Simulation summary

According to DFT-r2SCAN, BaAuScS3 (P21/m) (remark: has imaginary modes; may be too low, without LO-TO splitting) has a max. phonon frequency of 332 cm-1.
According to DFT-r2SCAN, LaMg2MnN4 (Pmn21) has a max. phonon frequency of 788 cm-1, a highest LO phonon frequency at Γ of 786 cm-1, an average phonon frequency of 374 cm-1, a Debye temperature from the mean lattice vibrational frequency of 718 K, a largest gap in the phonon spectrum of 34 cm-1 and a ZPVE of 69.6 meV atom⁻¹.
At the r2SCAN+rVV10 level, BiTaS4 (C2/m) (remark: has imaginary modes; may be too low, without LO-TO splitting) shows a max. phonon frequency of 353 cm-1.
According to DFT-r2SCAN, ZnSnP2O7 (P-1) has a max. phonon frequency of 1227 cm-1, a highest LO phonon frequency at Γ of 1227 cm-1, an average phonon frequency of 464 cm-1, a Debye temperature from the mean lattice vibrational frequency of 890 K, a largest gap in the phonon spectrum of 170 cm-1 and a ZPVE of 86.3 meV atom⁻¹.
At the r2SCAN+rVV10 level, Ag2HgGeTe3Se (Cm) (remark: may be too low, without LO-TO splitting) shows a max. phonon frequency of 265 cm-1.
According to DFT-r2SCAN, Ca2ZrS4 (Pbam) has a max. phonon frequency of 368 cm-1, a highest LO phonon frequency at Γ of 368 cm-1, an average phonon frequency of 201 cm-1, a Debye temperature from the mean lattice vibrational frequency of 385 K, a largest gap in the phonon spectrum of 0 cm-1 and a ZPVE of 37.3 meV atom⁻¹.
At the r2SCAN+U level, perovskite neodymium manganite (remark: may be too low, without LO-TO splitting) shows a max. phonon frequency of 638 cm-1.
At the DFT-r2SCAN level, ZnTe6O13 (R-3) shows a max. phonon frequency of 791 cm-1, a highest LO phonon frequency at Γ of 789 cm-1, an average phonon frequency of 322 cm-1, a Debye temperature from the mean lattice vibrational frequency of 619 K, a largest gap in the phonon spectrum of 45 cm-1 and a ZPVE of 60.0 meV atom⁻¹.
At the DFT-r2SCAN level, ruthenium monoboride (Immm) shows a max. phonon frequency of 857 cm-1, an average phonon frequency of 389 cm-1, a Debye temperature from the mean lattice vibrational frequency of 746 K, a largest gap in the phonon spectrum of 83 cm-1, a ZPVE of 72.3 meV atom⁻¹ and a specific heat capacity at constant volume cV (T = 298 K) of 0.329 J g⁻¹ K⁻¹.
According to DFT-r2SCAN, GaRuSbO6 (P42nm) has a max. phonon frequency of 791 cm-1, an average phonon frequency of 409 cm-1, a Debye temperature from the mean lattice vibrational frequency of 784 K, a largest gap in the phonon spectrum of 56 cm-1, a ZPVE of 76.0 meV atom⁻¹ and a specific heat capacity at constant volume cV (T = 298 K) of 0.414 J g⁻¹ K⁻¹.
According to DFT-r2SCAN, PtGaO4 (I41md) (remark: may be too low, without LO-TO splitting) has a max. phonon frequency of 754 cm-1.
According to DFT-r2SCAN, CuMnCrS4 (Imma) (remark: may be too low, without LO-TO splitting) has a max. phonon frequency of 396 cm-1.
At the DFT-r2SCAN level, MgGeP2 (P-4m2) shows a max. phonon frequency of 438 cm-1, a highest LO phonon frequency at Γ of 438 cm-1, an average phonon frequency of 253 cm-1, a Debye temperature from the mean lattice vibrational frequency of 486 K, a largest gap in the phonon spectrum of 0 cm-1 and a ZPVE of 47.1 meV atom⁻¹.
According to DFT-r2SCAN, ordered Cd0.2Zn0.8S (P3m1) has a max. phonon frequency of 348 cm-1, an average phonon frequency of 203 cm-1, a Debye temperature from the mean lattice vibrational frequency of 389 K, a largest gap in the phonon spectrum of 61 cm-1, a ZPVE of 37.7 meV atom⁻¹ and a specific heat capacity at constant volume cV (T = 298 K) of 0.425 J g⁻¹ K⁻¹.
At the r2SCAN+U level, RbNiCl3 (P63/mmc) shows a max. phonon frequency of 286 cm-1, an average phonon frequency of 145 cm-1, a Debye temperature from the mean lattice vibrational frequency of 278 K, a largest gap in the phonon spectrum of 0 cm-1, a ZPVE of 26.9 meV atom⁻¹ and a specific heat capacity at constant volume cV (T = 298 K) of 0.473 J g⁻¹ K⁻¹.
According to r2SCAN+rVV10, platinum sesquisulfide (R-3m) has a max. phonon frequency of 364 cm-1, an average phonon frequency of 236 cm-1, a Debye temperature from the mean lattice vibrational frequency of 452 K, a largest gap in the phonon spectrum of 28 cm-1, a ZPVE of 43.8 meV atom⁻¹ and a specific heat capacity at constant volume cV (T = 298 K) of 0.227 J g⁻¹ K⁻¹.